First-principles data

According to DFT (r2SCAN), ZrTa14W (Cmmm, orthorhombic) has an interband ε2 (3 eV) of 15 and an interband ε2 (5 eV) of 14. According to DFT (r2SCAN), Fe15Ni (Pm-3m, cubic) has an interband ε2 (0.5 eV) of 21, an interband ε2 (0.75 eV) of 24, an interband ε2 (1 eV) of 21, an interband ε2 (1.25 eV) of 22, an interband ε2 (1.5 eV) of 22 and an interband ε2 (2 eV) of 18. According to DFT (r2SCAN), Pd5GaTe (P4/mmm, tetragonal) has an interband ε2 (0.5 eV) of 64, an interband ε2 (0.75 eV) of 44, an interband ε2 (1 eV) of 40, an interband ε2 (1.25 eV) of 38, an interband ε2 (1.5 eV) of 42 and an interband ε2 (2 eV) of 24. According to DFT (r2SCAN), Sc6MgRu5 (Immm) has an interband ε2 (3 eV) of 14 and an interband ε2 (5 eV) of 12. According to DFT (r2SCAN), NiZnGe (I4/mmm, tetragonal) has an interband ε2 (0.5 eV) of 47, an interband ε2 (0.75 eV) of 25, an interband ε2 (1 eV) of 18, an interband ε2 (1.25 eV) of 16, an interband ε2 (1.5 eV) of 23 and an interband ε2 (2 eV) of 18. According to DFT (r2SCAN), Zr2TiNbO (P4/mmm, tetragonal) has an interband ε2 (3 eV) of 13 and an interband ε2 (5 eV) of 9.4. At the DFT (r2SCAN) level, Ba3Zn9Al2 (Immm, orthorhombic) shows an interband ε2 (0.5 eV) of 101, an interband ε2 (0.75 eV) of 61, an interband ε2 (1 eV) of 37, an interband ε2 (1.25 eV) of 30, an interband ε2 (1.5 eV) of 25 and an interband ε2 (2 eV) of 20. According to DFT (r2SCAN), Mg5Rh2AgIn2 (P4/mbm, tetragonal) has an interband ε2 (3 eV) of 11 and an interband ε2 (5 eV) of 3.8.